Computed values

| Formula | Theory | Remark | Result |
|---|---|---|---|
| gas-phase reaction AlMe(OH)2 → Al(OH)2 + Me | PBE0-D3(BJ) | - | Al-C distance to the leaving ligand in the reactant 1.938 Å; total Wiberg-Mayer bond order to the leaving ligand 0.82; relaxed force constant of the bond that breaks 243 N/m; Bader charge on the leaving ligand in the reactant -0.73 e; electronic dissociation energy to unrelaxed fragments 390 kJ/mol |
| Ir(C2H4)2Cp adsorbed on Si-terminated IrSi(011) (axes b < a < c) | rev-vdW-DF2 | an adsorbed state has a lower form, perhaps behind a barrier | zero-point energy change on adsorption 0.04 eV; net Bader charge on the adsorbate 0.31 e; work function change on adsorption (one adsorbate per 1.57 nm²) -1.45 eV; highest harmonic wavenumber of the adsorbate 3155 cm-1 |